r2SCAN meta-GGA run on MoWTa₂S₈ (Imm2), O_S (site 3 of 4), 1 out of 16 finished: near-Fermi-level density of states (DOS, window half-width ≈ 0.4 eV) = 0.284 states/eV per atom
vdW-DF3-opt2 run on Nb₂Zr₂CN (P4mm), W_Nb (next to 4 C and 1 N), 1 out of 8 finished: near-Fermi-level density of states (DOS, window half-width ≈ 0.4 eV) = 0.721 states/eV per atom
r²SCAN+SOC run on Mg₃Ba₂Si₄ (P1̄), As_Si (site 2 of 4), 1 out of 16 finished: near-Fermi-level density of states (DOS, window half-width ≈ 0.4 eV) = 0.235 states/eV per atom
r2SCAN meta-GGA run on AlNb₄C₃ (P6₃/mmc), P_C (site 1 of 2), 4.17% P doping finished: near-Fermi-level density of states (DOS, window half-width ≈ 0.4 eV) = 0.332 states/eV per atom